Calculated properties

Compound, Symmetry, Case, Functional, Result
MgGeNBi, P3m1, -, GGA-PBE, elastic constant C13 28.40 GPa; elastic constant C33 60.42 GPa; elastic constant C44 2.46 GPa; Poisson's ratio (Hill average) 0.386
LuYOsCu, "F-43m, cubic", same cell size and shape as LuYOsAg, GGA-PBE, density of states within about 0.2 eV of the Fermi level 0.596 states/eV per atom; mean Fermi velocity 5.215 10⁵ m/s
AuCu3-type ScIn3, "Pm-3m, cubic", -, GGA-PBE, "density of states within about 0.2 eV of the Fermi level 0.524 states/eV per atom; Drude plasma energy (mean over directions) 6.079 eV; resistivity times mean free path, ρλ (mean over directions) 10.74 10⁻¹⁶ Ω m²"
ordered LiCd0.5Zn0.5F3, "R3, rhombohedral", -1.5% biaxial strain parallel to (11-20), SevenNet-l3i5 (machine-learned potential), "energy relative to the unstrained cell 1.484 meV/atom; mean in-plane stress, positive in tension -1.373 GPa"